{"formula": "MoReSe4", "sg": "Pmmn", "case": "two-dimensional (2D) nanosheet, 4 layers", "xc": "rev-vdW-DF2", "E_vac − E_F [eV]": 4.5}
{"formula": "LaAu2In2", "sg": "I4/mmm", "case": "(100) facet, 6.5 Å film", "xc": "DFT-PBEsol", "E_vac − E_F [eV]": 3.9}
{"formula": "TiAl", "sg": "R-3m", "case": "(10-11) facet, 10.0 Å film", "xc": "DFT-HSE06", "E_vac − E_F [eV]": 4.2}
{"formula": "Na3CrO4", "case": "(100)-oriented film, about 10 Å thick (on the ordered crystal's own axes)", "xc": "MS-B86bl", "E_vac − E_F [eV]": 2.9}
{"formula": "MgY4In3", "case": "(100)-oriented film, about 10 Å thick ({110} on the underlying cubic axes)", "xc": "HSE12s", "E_vac − E_F [eV]": 3.7}
{"formula": "Sc5Cu4Al", "case": "(101)-oriented film, about 13 Å thick ({510} on the underlying cubic axes), with Ag for the outermost Cu", "xc": "DFT-r2SCAN", "remark": "doubtful", "E_vac − E_F [eV]": 3.6}
{"formula": "BaCaAu2", "sg": "P4/mmm", "case": "(110) facet, 5.3 Å film", "xc": "DFT-HSE06", "E_vac − E_F [eV]": 2.3}
{"formula": "η-Ti3N2", "sg": "R-3m", "case": "(11-20) surface, 7.5 Å film", "xc": "DFT-r2SCAN", "E_vac − E_F [eV]": 3.1}
{"formula": "Fe6AlSi5", "sg": "Immm", "case": "(001) facet, 11.7 Å film", "xc": "DFT (LDA)", "E_vac − E_F [eV]": 5.1}
{"formula": "RuCoNi", "sg": "Pmm2", "case": "(010) surface, 5.3 Å film", "xc": "vdW-DF-cx", "E_vac − E_F [eV]": 4.7}
{"formula": "Cr2Pd6Ni", "sg": "Fmmm", "case": "(001) surface, 11.6 Å film", "xc": "DFT-PBEsol", "remark": "not the ground state", "E_vac − E_F [eV]": 4.9}
{"formula": "TaVB3", "sg": "Cmcm", "case": "(001) surface, 6.1 Å film", "xc": "DFT-PBEsol", "E_vac − E_F [eV]": 4.8}